DFT results

Q: What does DFT (PBEsol) give for CaZnF<sub>4</sub> (I4<sub>1</sub>/a, no. 88)?
A: The density is 3.98 g/cm³ and the energy above competing phases is 10 meV/atom.

Task: estimate the r2SCAN meta-GGA result for hexagonal gadolinium indate.
Answer: density 7.38 g/cm³, energy above competing phases -5 meV/atom and cohesive energy 5.78 eV/atom

Q: What does r2SCAN meta-GGA give for LaCu2Sn2 (P4/nmm)?
A: The density is 7.79 g/cm³, the energy above competing phases is -22 meV/atom, the cohesive energy is 4.15 eV/atom and the states at Fermi level is 0.36 per eV per atom.

Q: What does r2SCAN meta-GGA give for hexagonal cadmium selenide?
A: The density is 5.51 g/cm³, the energy above competing phases is -416 meV/atom and the cohesive energy is 2.56 eV/atom.
As measured, it has a density of 5.66 g/cm³ (cadmoselite, wurtzite type, X-ray density) and a cohesive energy of 484 kJ/mol (heats of formation).

Task: estimate the r2SCAN meta-GGA result for Sc<sub>4</sub>AsSe<sub>3</sub> (Pm-3m, no. 221).
Answer: density 5.02 g/cm³, energy above competing phases 20 meV/atom, cohesive energy 5.10 eV/atom and states at Fermi level 0.51 per eV per atom

Task: estimate the r2SCAN+rVV10 result for orthorhombic dysprosium aluminate.
Answer: density 7.84 g/cm³ and energy above competing phases -28 meV/atom
As measured, DyAlO3 (Pnma) has a density of 7.702 g/cm³ (perovskite, from unit-cell volume).

Task: estimate the r2SCAN meta-GGA result for Ti<sub>2</sub>Sn<sub>3</sub> (P4/m, no. 83).
Answer: density 7.22 g/cm³, energy above competing phases 211 meV/atom, cohesive energy 3.92 eV/atom and states at Fermi level 0.81 per eV per atom

Q: What does r2SCAN+rVV10 give for SrAuIn (Pnma, no. 62)?
A: The density is 8.58 g/cm³, the energy above competing phases is -35 meV/atom, the cohesive energy is 3.54 eV/atom and the states at Fermi level is 0.37 per eV per atom.